{"compound": "LiScZrCoCu2Al3", "space_group": "Pm", "method": "DFT (LDA)", "density of states N(E) averaged over approximately EF ± 0.4 eV [states/eV per atom]": 0.727}
{"compound": "hexagonal VNi2Ga", "space_group": "#194", "system": "neutral N_i, 32-atom supercell", "method": "BEEF-vdW", "density of states N(E) averaged over approximately EF ± 0.4 eV [states/eV per atom]": 0.759}
{"compound": "trigonal Sc6IrSb2", "space_group": "#157", "system": "neutral Sb_Sc (11-fold site), 27-atom supercell", "method": "DFT-PBEsol", "density of states N(E) averaged over approximately EF ± 0.4 eV [states/eV per atom]": 0.956}
{"compound": "orthorhombic Ru3Co5", "space_group": "#35", "method": "DFT-PBEsol", "density of states N(E) averaged over approximately EF ± 0.4 eV [states/eV per atom]": 1.290, "electron spin polarization in an energy window around EF [%]": 3.29, "maximum site-projected spin moment [μB]": 1.147}
{"compound": "hexagonal Ca2PtAl3", "space_group": "#194", "system": "neutral V_Pt, 36-atom supercell", "method": "DFT (LDA)", "density of states N(E) averaged over approximately EF ± 0.4 eV [states/eV per atom]": 0.429}
{"compound": "ZrTi5C6", "space_group": "P-3m1", "method": "HSEsol", "density of states N(E) averaged over approximately EF ± 0.4 eV [states/eV per atom]": 0.107}
{"compound": "La3Sb2S", "space_group": "P-3m1", "system": "neutral S vacancy, 24-atom cell", "method": "DFT-PBEsol", "density of states N(E) averaged over approximately EF ± 0.4 eV [states/eV per atom]": 0.483}
{"compound": "tetragonal Mo2RuCu", "space_group": "#99", "method": "DFT-r2SCAN", "density of states N(E) averaged over approximately EF ± 0.4 eV [states/eV per atom]": 0.901}